Compound	Space group	Case	Method	Calculated bandgap energy [eV]
SrMg2O3	Immm	(010) surface, 4.1 Å film	r2SCAN+D3(BJ)-ATM	3.7
orthorhombic Ni5Ge(110) surface	#67	4.0 Å film	BEEF-vdW	0.0
monoclinic Cr2NbSe5S	#8	-	DFT-HSE06	0.0
cubic Rh3V(311) surface	#221	6.8 Å film	DFT-HSE06	0.0